At the r2SCAN level, BIn₂LaRu₂ [P4/mmm] shows a compression modulus of 131 GPa.
According to r2SCAN+rVV10, La₄NSb₂ [I4/mmm] has a ρ × λ (worst axis) of 33.9 ×10⁻¹⁶ Ω m² and a current spin polarisation P of 26 %.
At the r2SCAN+rVV10 level, KTl2LaCl6 [P21/c] shows a formation enthalpy of -2.06 eV atom⁻¹.
At the r2SCAN level, AuC₂STa₄ [P6̄m2] shows a modulus of elasticity in shear of 112 GPa, an elastic modulus of 288 GPa, a Poisson's ratio (μ) of 0.29, a mass density of 14.3 g/cm³, a bulk modulus −V(∂P/∂V) of 223 GPa and a universal anisotropy factor A_U of 0.15.
At the r2SCAN+rVV10 shifted to the HSE06 gap level, Cs2SiOS2 [P-1] shows a RI (long-wavelength limit) of 1.80, an electronic dielectric constant of 3.25, a n(589 nm) of 1.84, an optical anisotropy Δn in the long-wavelength limit of 0.136, a birefringence at a wavelength of 589 nm of 0.153 and a V-number of 29.
At the r2SCAN level, O₁₅Rh₅Sr₆ [R32] shows an in-plane (ab) electron effective mass of 35 m0 and a m_e* along c of 18 m0.
According to r2SCAN+U+rVV10, Cl₅NiTl₂ [P4/mmm] has a mean Bader basin volume V_Bader of Tl of 30.8 Å3, a mean Bader basin volume V_Bader of Ni of 9.0 Å3 and a mean Bader basin volume V_Bader of Cl of 26.7 Å3.
According to r2SCAN, CeO₄Th [P4/mmm] has a formation enthalpy of -3.95 eV atom⁻¹.
According to r2SCAN, CoGaRhS₄ [P4₁22] has a magnitude of e²qQ/h at the Ga site of 4.46 MHz, a highest nuclear quadrupole resonance frequency of gallium of 2.54 MHz, an EFG tensor eigenvalue V_zz for Rh of -3.37 ×10²¹ V/m² and an electric field gradient asymmetry η at the rhodium nucleus of 0.27.
According to r2SCAN, AlGaPt₂Ta₂ [Pm] has an energy above hull (E_hull) of 12 meV/atom, a cohesion energy of 6.35 eV atom⁻¹, a mass density of 12.88 g/cm³ and a formation energy with SOC of -0.753 eV atom⁻¹.
At the r2SCAN level, ScIrGaAl4 [P4/mmm] shows a real part of the relative permittivity at 633 nm of 4.8 and an imaginary relative permittivity (2nk) at 633 nm of 19.
According to r2SCAN+rVV10, C₇H₆O₄S₃ [P2₁/c] has an average Bader charge of C of 0.46 e, an average Bader charge of H of 0.08 e, an average Bader charge of O of -1.18 e and an average Bader charge of S of 0.34 e.